{"formula": "rhombohedral PtMoZrSe6", "sg": "R3", "xc": "rev-vdW-DF2", "ΔE_f [eV atom⁻¹]": -0.60}